DFT results

monoclinic HfO$_{2}$ (space group P2$_{1}$/c), lutetium-niobium pair (Lu$_\text{Hf}$–Nb$_\text{Hf}$), charge state 0
functional: r2SCAN
Bader charge of Hf (one atom 3.1 Å from the defect's centre): 2.65 e
Bader charge of O (one atom 3.3 Å from the defect's centre): -1.37 e
Bader charge of O (one atom 3.7 Å from the defect's centre): -1.33 e
Bader charge of O (one atom 3.8 Å from the defect's centre): -1.36 e
Bader charge of O (one atom 4.0 Å from the defect's centre): -1.32 e
Bader charge of O (one atom 4.1 Å from the defect's centre): -1.36 e